DFT results

Crystal, Symmetry, Case, Theory, Remark, Result
aluminum nitride AlN, -, "arsenic substituting for aluminum, total spin moment of 0 μB in the 0 charge state and 1 μB in the -1 charge state", HSE06 + one-dimensional multiphonon theory, "one charge is never the lowest (negative U); the carrier changes its orbital on the way; from an extrapolated curve; depends on where the coupling is taken; such values missed their lab check badly, and real capture can be far faster", "electron trapping cross-section at 300 K, direct multiphonon mechanism, trap charge 0 before capture 9.7e-16 cm²; electron trapping cross-section at 150 K, direct multiphonon mechanism, trap charge 0 before capture 7.5e-16 cm²; electron trapping cross-section at 450 K, direct multiphonon mechanism, trap charge 0 before capture 1.1e-15 cm²; electron trapping coefficient at 300 K via direct multiphonon emission, trap charge state 0 prior to capture 2.1e-08 cm³/s; Ea of the electron capture cross section around 300 K, defect initially in charge state 0 0.01 eV"
indium gallium zinc oxide InGaZnO4, "P2/m, no. 10", "vacancy-silicon pair (V_In–Si_Ga), ordered cations, on the In site with 6 O neighbours (mean 2.19 Å), spin 1 μB at q = +1 and 2 μB at q = 0, metastable configuration at q = +1 and 0", DD-r²SCAN + one-dimensional multiphonon theory with HSE06 coupling, "the same atoms are lower as another defect; may be a broken-symmetry spin state; one charge is never the lowest (negative U); from an extrapolated curve; such values missed their lab check badly, and real capture can be far faster", hole capture cross section by direct multiphonon emission at 300 K for the defect in charge state 0 1.1e-14 cm²
argutite (GeO2), -, "oxygen-site vacancy, total spin moment of 1 μB in the +1 charge state and 0 μB in the 0 charge state", HISS + one-dimensional multiphonon theory with HSE06 coupling, "one charge is never the lowest (negative U); near or past the s-wave limit, so it only shows fast capture; such values missed their lab check badly, and real capture can be far faster", "electron trapping cross-section at 300 K, direct multiphonon mechanism, trap charge +1 before capture 1.3e-12 cm²"
diamond cubic Si, Fd-3m, "C on Si's site next to N on Si's site, net spin 1 μB at charge 0 and 0 μB at charge -1", HISS + one-dimensional multiphonon theory with HSE06 coupling, "other routes probably dominate; such values missed their lab check badly, and real capture can be far faster", "electron trapping cross-section at 300 K, direct multiphonon mechanism, trap charge 0 before capture 1.5e-17 cm²"
diamond-cubic Ge, Fd-3m, "Ga on Ge's site next to In on Ge's site, net spin 0 μB at charge 0 and 1 μB at charge -1", HSE06 + one-dimensional multiphonon theory, "the pair isn't bound at some charges; from an extrapolated curve; other routes probably dominate; such values missed their lab check badly, and real capture can be far faster", "electron trapping cross-section at 300 K, direct multiphonon mechanism, trap charge 0 before capture 1.4e-18 cm²; electron trapping cross-section at 150 K, direct multiphonon mechanism, trap charge 0 before capture 6.3e-21 cm²; electron trapping cross-section at 450 K, direct multiphonon mechanism, trap charge 0 before capture 1.4e-17 cm²; electron trapping coefficient at 300 K via direct multiphonon emission, trap charge state 0 prior to capture 3.5e-11 cm³/s; Ea of the electron capture cross section around 300 K, defect initially in charge state 0 0.17 eV"
gallium arsenide GaAs, -, "vacancy-zinc pair (V_Ga–Zn_Ga), total spin moment of 2 μB in the 0 charge state and 1 μB in the -1 charge state", DD-r²SCAN + one-dimensional multiphonon theory with HSE06 coupling, "the same atoms are lower as another defect; it has rearranged away from the named sites; one vibration describes it poorly; such values missed their lab check badly, and real capture can be far faster", "electron trapping cross-section at 300 K, direct multiphonon mechanism, trap charge 0 before capture 1.1e-18 cm²"
4H-SiC, -, "vacancy-oxygen pair (V_C–O_C), h and k C sites, moment 0 μB for q = 0 and 1 μB for q = -1, metastable structure for q = 0", HISS + one-dimensional multiphonon theory with HSE06 coupling, "such values missed their lab check badly, and real capture can be far faster", "electron trapping cross-section at 300 K, direct multiphonon mechanism, trap charge 0 before capture 2.1e-15 cm²"
zinc oxide ZnO, -, "arsenic substituting for oxygen, total spin moment of 1 μB in the 0 charge state and 0 μB in the -1 charge state", HSE06 + one-dimensional multiphonon theory, "other routes probably dominate; such values missed their lab check badly, and real capture can be far faster", "electron trapping cross-section at 300 K, direct multiphonon mechanism, trap charge 0 before capture 2.3e-17 cm²; electron trapping cross-section at 150 K, direct multiphonon mechanism, trap charge 0 before capture 3.9e-17 cm²; electron trapping cross-section at 450 K, direct multiphonon mechanism, trap charge 0 before capture 1.6e-17 cm²; electron trapping coefficient at 300 K via direct multiphonon emission, trap charge state 0 prior to capture 5.4e-10 cm³/s; Ea of the electron capture cross section around 300 K, defect initially in charge state 0 -0.02 eV"
hexagonal La2O3, P-3m1, "Ti on La's site, net spin 0 μB at charge +1 and 1 μB at charge 0", HISS + one-dimensional multiphonon theory with HSE06 coupling, "such values missed their lab check badly, and real capture can be far faster", "electron trapping cross-section at 300 K, direct multiphonon mechanism, trap charge +1 before capture 1.9e-14 cm²"
antiferrodistortive TiSrO3, -, "platinum substituting for titanium, total spin moment of 0 μB in the 0 charge state and 1 μB in the -1 charge state", HSE06 + one-dimensional multiphonon theory, "depends on the cell's size; may include a distortion of the host itself; from an extrapolated curve; such values missed their lab check badly, and real capture can be far faster", "electron trapping cross-section at 300 K, direct multiphonon mechanism, trap charge 0 before capture 1.3e-20 cm²; electron trapping cross-section at 150 K, direct multiphonon mechanism, trap charge 0 before capture 1.5e-23 cm²; electron trapping cross-section at 450 K, direct multiphonon mechanism, trap charge 0 before capture 2.3e-19 cm²; electron trapping coefficient at 300 K via direct multiphonon emission, trap charge state 0 prior to capture 1.5e-13 cm³/s; Ea of the electron capture cross section around 300 K, defect initially in charge state 0 0.21 eV"
magnesium oxide MgO, -, "niobium substituting for magnesium, total spin moment of 2 μB in the +1 charge state and 3 μB in the 0 charge state", HISS + one-dimensional multiphonon theory with HSE06 coupling, "the carrier changes its orbital on the way; other routes probably dominate; such values missed their lab check badly, and real capture can be far faster", "electron trapping cross-section at 300 K, direct multiphonon mechanism, trap charge +1 before capture 2e-21 cm²"
corundum (Al2O3), -, "vacancy-germanium pair (V_O–Ge_Al), total magnetic moment 0 μB for q = +3 and 1 μB for q = +2, metastable configuration at q = +2", r²SCAN + one-dimensional multiphonon theory with HSE06 coupling, "one charge is never the lowest (negative U); the pair isn't bound at some charges; other routes probably dominate; the repulsion is overstated; such values missed their lab check badly, and real capture can be far faster", hole capture cross section by direct multiphonon emission at 300 K for the defect in charge state +2 1.5e-22 cm²